Simulation summary

crystal	case	functional	remark	longitudinal sound speed along c at open circuit [km/s]
Be and Si co-doped wurtzite AlN (25% and 25% of cation sites, respectively)	fully relaxed, single Al₂₄Be₁₂Si₁₂N₄₈ SQS	LDA	-	11.31
wurtzite AlN with B on 8.33% of the cation sites	(0001) film at +1% biaxial strain, one quasi-random Al44B4N48 cell	r2SCAN+rVV10	not checked against measurements	11.05
Li and Si co-doped wurtzite AlN (2.08% and 4.17% of cation sites, respectively)	fully relaxed, single Al₄₅Si₂LiN₄₈ SQS	PBEsol	-	10.74
wurtzite GaN with Sr on 4.17% of the cation sites and Hf on 4.17% of the cation sites	stress-free, one quasi-random Ga44Sr2Hf2N48 cell	LDA	not checked against measurements	7.39
Mg and Ta co-doped wurtzite GaN (4.17% and 2.08% of cation sites, respectively)	fully relaxed, single Ga₄₅Mg₂TaN₄₈ SQS	HSE06	not checked against measurements	7.93
wurtzite Al0.75Sc0.25N with La on 16.7% of the cation sites	(0001) film at 0% biaxial strain, one quasi-random Al28Sc12La8N48 cell	PBEsol	not checked against measurements	7.34
wurtzite-phase GaN	(0001) film, biaxial in-plane strain of +2%	r2SCAN	not checked against measurements	7.89
Zn and Zr co-doped wurtzite AlN (12.5% and 12.5% of cation sites, respectively)	fully relaxed, single Al₃₆Zn₆Zr₆N₄₈ SQS	PBEsol	-	8.52
wurtzite AlN with substitutional Si (2.08% of cations) and substitutional C (2.08% of anions)	fully relaxed, single Al₄₇SiCN₄₇ SQS	HSE06	-	11.18
Li and Sc co-doped wurtzite ZnO (4.17% and 4.17% of cation sites, respectively)	fully relaxed, single Zn₄₄Li₂Sc₂O₄₈ SQS	HSE06	not checked against measurements	6.32
B-doped wurtzite GaN with B on 8.33% of cation sites	(0001) film, -2% biaxial strain, one Ga₄₄B₄N₄₈ SQS	r2SCAN+rVV10	not checked against measurements	8.49
wurtzite GaN with In on 33.3% of the cation sites	(0001) film at -2% biaxial strain, one quasi-random Ga32In16N48 cell	PBEsol	not checked against measurements	7.29